First-principles data

Within transition-state theory on rev-vdW-DF2//r2SCAN+rVV10, the reaction NH2* + PhSH → SPh* + NH3 (PhSH = benzenethiol) on amorphous Si3N4 with 4.3 NH2 and 4.3 NH per nm² (1.16 nm² cell, gas at 10 Pa) (remark: this method missed its lab check on sticking probabilities; a lower path may exist; its edge-sharing tetrahedra may be unusually reactive; one patch of a glass that a learned potential made; the slab has a lower form) is found to have an Arrhenius activation energy referenced to the adsorbed state at 250 °C of 0.98 eV, a log10(k/s⁻¹) from the adsorbed state at 250 °C of 2.7, a base-10 logarithm of the reverse rate coefficient in s⁻¹ at 250 °C of 6.4 and a log10 of the reaction probability per surface collision at 250 °C of -8.3. Within transition-state theory on ωB97M-V//r2SCAN+rVV10, the reaction O-H* + BuCHCH2 → O-(BuCHCH2·H)* (BuCHCH2 = 1-hexene) on amorphous SiO2 with 4.1 OH per nm² (1.45 nm² cell, gas at 10 Pa) (remark: r2SCAN+rVV10 missed its lab check on sticking probabilities; a higher saddle may lie on the way; an unconfirmed saddle; an upper limit; from a constrained structure, not a true saddle; one patch of a glass that a learned potential made; the slab has a lower form) is found to have an Arrhenius activation energy referenced to the adsorbed state at 250 °C of 1.73 eV, a log10(k/s⁻¹) from the adsorbed state at 250 °C of -4.0, a base-10 logarithm of the reverse rate coefficient in s⁻¹ at 250 °C of -5.8 and a log10 of the forward turnover frequency in s⁻¹ at 250 °C, neglecting the reverse reaction of -9.9. Within transition-state theory on r2SCAN+rVV10, the reaction Mo(MeCp)(CO)2(NO) → Mo(MeCp)(CO)(NO)* + CO (Mo(MeCp)(CO)2(NO) = dicarbonyl(methylcyclopentadienyl)(nitrosyl)molybdenum) on amorphous Al2O3 with 7.2×10¹⁴ OH/cm² (surface cell area 1.11 nm², p = 10 Pa) (remark: this method missed its lab check on sticking probabilities; one patch of a glass that a learned potential made; the slab has a lower form) is found to have an Arrhenius activation energy referenced to the adsorbed state at 250 °C of 1.18 eV, a log₁₀ of the Arrhenius prefactor for the surface reaction starting from the adsorbed state, in s⁻¹, at 250 °C of 11.9, a log10(k/s⁻¹) from the adsorbed state at 250 °C of 0.5, a base-10 logarithm of the reverse rate coefficient in s⁻¹ at 250 °C of 7.2 and a log10 of the reaction probability per surface collision at 250 °C of -8.4. The reaction SiH2(NEt2)2 → SiH(NEt2)2* + H* (SiH2(NEt2)2 = bis(diethylamino)silane) on bare W(110) slab (surface cell area 1.13 nm², p = 10 Pa) was studied in transition-state theory on r2SCAN+rVV10 (remark: this method missed its lab check on sticking probabilities; crowded by its periodic images), where its Arrhenius activation energy referenced to the adsorbed state at 250 °C equals 0.08 eV, its log₁₀ of the Arrhenius prefactor for the surface reaction starting from the adsorbed state, in s⁻¹, at 250 °C equals 13.4 and its log10(k/s⁻¹) from the adsorbed state at 250 °C equals 12.6. The reaction Ta(NMe2)5 → C10H29N5Ta* + H* (by C-H scission; Ta(NMe2)5 = pentakis(dimethylamido)tantalum) at a full inhibitor layer of acetic acid (bound by AcOH → C2H3O2* + ½ H2; 7.6 per nm²), less one molecule per cell, on bare Ru(0001) slab (surface cell area 1.57 nm², p = 10 Pa) was studied in transition-state theory on r2SCAN+rVV10 (remark: not checked against measurements; with estimated vibrations), where its Arrhenius activation energy referenced to the adsorbed state at 250 °C equals 1.62 eV, its log₁₀ of the Arrhenius prefactor for the surface reaction starting from the adsorbed state, in s⁻¹, at 250 °C equals 9.6, its log10(k/s⁻¹) from the adsorbed state at 250 °C equals -6.0 and its log10 of the reaction probability per surface collision at 250 °C equals -20.8. The reaction Ru(dmbd)(CO)3 → Ru(dmbd)(CO)2* + CO* (Ru(dmbd)(CO)3 = tricarbonyl(2,3-dimethylbutadiene)ruthenium) at a full inhibitor layer of pyridine (bound by pyridine → C5H4N* + ½ H2; 4.5 per nm²), less one molecule per cell, on bare TiN(100) (1.78 nm² cell, gas at 10 Pa) was studied in transition-state theory on r2SCAN+rVV10 (remark: not checked against measurements; its electronic state is in doubt; with estimated vibrations), where its Arrhenius activation energy referenced to the adsorbed state at 250 °C equals 1.48 eV, its log₁₀ of the Arrhenius prefactor for the surface reaction starting from the adsorbed state, in s⁻¹, at 250 °C equals 11.8, its log10(k/s⁻¹) from the adsorbed state at 250 °C equals -2.4 and its log10 of the forward turnover frequency in s⁻¹ at 250 °C, neglecting the reverse reaction equals -13.0.